Computed values

| compound | space group | system | theory | remark | result |
|---|---|---|---|---|---|
| tetragonal Ru2CoPt4Cu | P4/mmm, No. 123 | under biaxial strain of -1.5% in the (001) plane, other dimensions fixed | DFT-PBEsol | doubtful | E_MCA (positive: easy axis, negative: easy plane) -0.159 meV atom⁻¹ |
| tetragonal Hf4Pd2AgAu5 | I4mm, No. 107 | I4mm-ordered, unlike-pair fraction 50% | MACE-MPA-0 (machine-learned potential) | - | ΔH_f -0.62 eV/atom |